Simulation summary

## tetragonal (P42/nmc) HfO2 with Si on 3.12% of the cation sites and Sn on 3.12% of the cation sites, stress-free, one quasi-random Hf30SiSnO64 cell
HSE06 hybrid DFT results
remark: the same calculation in r2SCAN+rVV10 missed its lab check; the tetragonal cell is distorted, and is tetragonal only on average
average clamped static dielectric constant: 28.9
smallest principal value of ε$_{r}$^S (static): 18.2
ε$_{2}$^S (static, ε$_{1}$^S ≤ ε$_{2}$^S ≤ ε$_{3}$^S, principal values): 30.8
highest principal static k value at fixed strain: 37.6

## rutile polymorph of TiO$_{2}$, (100) film at -2% biaxial strain, space group Pnnm, the ideal rutile cell's axes, single domain at 0 K and fixed strain
DFT-LDA results
remark: the same calculation in r2SCAN+rVV10 missed its lab check; undoped rutile TiO2 comes out much too soft
avg. static dielectric constant κ: 155
static out-of-plane permittivity: 176
static dielectric constant along a: 176
static relative permittivity along the b axis: 110
c-axis static dielectric constant: 180

## monoclinic (P21/c) ZrO2 with Y on 6.25% of the cation sites, Ti on 3.12% of the cation sites and compensating vacancies on 1.56% of the O sites, stress-free, one quasi-random Zr29Y2TiO63 cell
r2SCAN meta-GGA results
average clamped static dielectric constant: 20.1
smallest principal value of ε$_{r}$^S (static): 17.3
ε$_{2}$^S (static, ε$_{1}$^S ≤ ε$_{2}$^S ≤ ε$_{3}$^S, principal values): 20.7
highest principal static k value at fixed strain: 22.3

## aluminum and silicon co-doped monoclinic HfO$_{2}$ (P21/c) on 6.25% and 3.12% of cation sites respectively, with 1.56% of O sites vacant for charge compensation, zero stress, one Hf$_{29}$Al$_{2}$SiO$_{63}$ special quasirandom structure (SQS)
HSE06 hybrid DFT results
average clamped static dielectric constant: 16.7
smallest principal value of ε$_{r}$^S (static): 14.4
ε$_{2}$^S (static, ε$_{1}$^S ≤ ε$_{2}$^S ≤ ε$_{3}$^S, principal values): 17.0
highest principal static k value at fixed strain: 18.8

## polar o-ZrO$_{2}$ with 6.25% of the cations replaced by Cd and 3.12% of the O sites left vacant as compensation, zero stress, one Zr$_{30}$Cd$_{2}$O$_{62}$ special quasirandom structure (SQS)
r2SCAN+rVV10 results
average clamped static dielectric constant: 24.5
clamped static relative permittivity along a (long axis): 21.3
κ along b (static, fixed strain): 25.3
ε$_{c}$ at fixed strain (static, polar axis): 27.0

## polar o-Hf$_{0.5}$Zr$_{0.5}$O$_{2}$ with 6.25% of the cations replaced by Gd and 1.56% of the O sites left vacant as compensation, zero stress, one Hf$_{15}$Zr$_{15}$Gd$_{2}$O$_{63}$ special quasirandom structure (SQS)
HSE06 hybrid DFT results
average clamped static dielectric constant: 23.0
clamped static relative permittivity along a (long axis): 19.8
κ along b (static, fixed strain): 24.2
ε$_{c}$ at fixed strain (static, polar axis): 24.9

## polar o-HfO$_{2}$ with 6.25% of the cations replaced by Gd and 1.56% of the O sites left vacant as compensation, (111) film, -3% epitaxial strain, one Hf$_{30}$Gd$_{2}$O$_{63}$ SQS supercell
DFT-LDA results
remark: not checked against measurements
average clamped static dielectric constant: 21.0
out-of-plane static relative permittivity of the film, strain-clamped: 22.0
⟨ε$_{∞}$⟩: 5.14
clamped static relative permittivity along a (long axis): 18.2
κ along b (static, fixed strain): 22.0
ε$_{c}$ at fixed strain (static, polar axis): 22.9

## P21/c Hf$_{0.5}$Zr$_{0.5}$O$_{2}$ with 3.12% of the cations replaced by Ba, charge-balanced by O vacancies at 1.56% site concentration, epitaxially strained to the (111) plane of the polar phase at 0% biaxial strain, in its own lowest-energy orientation, single Zr$_{16}$Hf$_{15}$BaO$_{63}$ SQS
DFT-LDA results
remark: not checked against measurements; linear only in small fields
average clamped static dielectric constant: 25.6
clamped out-of-plane static permittivity, long axis ≈55° and twofold axis ≈55° from the film normal, normal within its acute angle: 24.4
smallest principal value of ε$_{r}$^S (static): 17.3
ε$_{2}$^S (static, ε$_{1}$^S ≤ ε$_{2}$^S ≤ ε$_{3}$^S, principal values): 23.6
highest principal static k value at fixed strain: 35.9

## polar orthorhombic (Pca21) HfO$_{2}$ with Y on 6.25% of the cation sites and Nb on 6.25% of the cation sites, zero stress, one Hf$_{28}$Y$_{2}$Nb$_{2}$O$_{64}$ special quasirandom structure (SQS)
DFT-LDA results
average clamped static dielectric constant: 22.2
clamped static relative permittivity along a (long axis): 19.9
κ along b (static, fixed strain): 24.6
ε$_{c}$ at fixed strain (static, polar axis): 21.9

## tetragonal (P42/nmc) ZrO2 with Y on 12.5% of the cation sites, Ti on 6.25% of the cation sites and compensating vacancies on 3.12% of the O sites, stress-free, one quasi-random Zr26Y4Ti2O62 cell
DFT (PBEsol) results
remark: the same calculation in r2SCAN+rVV10 missed its lab check; the tetragonal cell is distorted, and is tetragonal only on average; the cell is held, and may deform if free
average clamped static dielectric constant: 35.9
smallest principal value of ε$_{r}$^S (static): 30.4
ε$_{2}$^S (static, ε$_{1}$^S ≤ ε$_{2}$^S ≤ ε$_{3}$^S, principal values): 36.2
highest principal static k value at fixed strain: 41.2

## monoclinic (P21/c) HfO2 with C on 12.5% of the cation sites, stress-free, one quasi-random Hf28C4O64 cell
DFT (PBEsol) results
average clamped static dielectric constant: 16.7
smallest principal value of ε$_{r}$^S (static): 14.8
ε$_{2}$^S (static, ε$_{1}$^S ≤ ε$_{2}$^S ≤ ε$_{3}$^S, principal values): 16.8
highest principal static k value at fixed strain: 18.5

## P21/c Hf$_{0.5}$Zr$_{0.5}$O$_{2}$ with 12.5% of the cations replaced by Y, charge-balanced by O vacancies at 3.12% site concentration, epitaxially strained to the (001) plane of the polar phase at -2% biaxial strain, in its own lowest-energy orientation, single Hf$_{14}$Zr$_{14}$Y$_{4}$O$_{62}$ SQS
DFT-LDA results
remark: not checked against measurements
average clamped static dielectric constant: 17.3
static κ normal to the film at fixed strain, long axis out-of-plane, 2-fold axis in-plane: 15.4
⟨ε$_{∞}$⟩: 5.01
smallest principal value of ε$_{r}$^S (static): 15.3
ε$_{2}$^S (static, ε$_{1}$^S ≤ ε$_{2}$^S ≤ ε$_{3}$^S, principal values): 17.8
highest principal static k value at fixed strain: 18.9